{"compound": "KTe2F9", "space_group": "P-1", "method": "r2SCAN + SOC", "valence spin splitting [meV]": 0.00, "valence spin splitting coefficient α [eV Å]": 0.00, "conduction spin splitting [meV]": 0.00, "conduction spin splitting coefficient α [eV Å]": 0.00}
{"compound": "TlBi3O4Cl2", "space_group": "Amm2", "method": "r2SCAN+rVV10 shifted to the HSE06 gap", "refractive index at long wavelengths": 2.31, "electronic permittivity": 5.33, "refractive index at 589 nm": 2.42, "birefringence at long wavelengths": 0.084, "birefringence at 589 nm": 0.073, "onset of direct absorption at 1 per μm [eV]": 2.84}
{"compound": "Sc3AsTe2", "space_group": "C2/m", "method": "DFT (r2SCAN)", "wavelength (dip in reflectance) [nm]": 660, "reflectance (dip in reflectance) [%]": 26}
{"compound": "HfRuRhGe", "space_group": "I-4m2", "method": "DFT (r2SCAN)", "energy of formation [eV per atom]": -0.7}